HSE run on cotunnite HfO2 (space group Pnma), W_Hf, on 1 of 8 sublattice sites (remark: doubtful: it includes the strain energy of another functional's geometry) finished: substitution energy E_sub = 6.54 eV
PET-OMAD-S (machine-learned potential) run on BaAu3Ge (space group I4mm), (100) face, 7.1 Å thick film finished: surface energy per unit area = 0.68 J/m2
OFR2 run on La8As3P3N (space group R-3m) finished: D(E) averaged from about 0.4 eV below to about 0.4 eV above E_F = 0.561 states/eV per atom
HSE run on Ag2In2Te3Se (space group Pc) finished: density = 5.763 g cm⁻³, ⟨d_NN⟩ = 2.703 angstrom, length of lattice vector a = 7.387 angstrom, lattice parameter b = 7.811 angstrom, c-axis length = 11.64 angstrom, β angle of the conventional unit cell = 128.9 °
PBEsol+DMFT run on Cu2PtNiAl4 (space group P4/mmm) finished: largest persistent d-electron local moment in the paramagnet = 0.015 Bohr magnetons, largest instantaneous d-shell magnetic moment = 0.913 Bohr magnetons, quasiparticle mass enhancement 1/Z = 1.032
r2SCAN+D3(BJ)+SOC run on cubic Cs2NaAlF6 (space group Fm-3m), (110) surface, 9.1 Å film (remark: doubtful: it includes the strain energy of another functional's geometry) finished: surface energy per unit area = 0.52 J/m2
MVS run on Hf2Si (space group I4/mcm), Rh substituting for Si, 1 in 8 finished: D(E) averaged from about 0.4 eV below to about 0.4 eV above E_F = 0.540 states/eV per atom
PET-MAD-S 1.6 (machine-learned potential) run on BaPdZnSb2 (space group Cmme), Bi_Sb (4-fold site), on 1 of 12 sublattice sites finished: substitution energy E_sub = 0.32 eV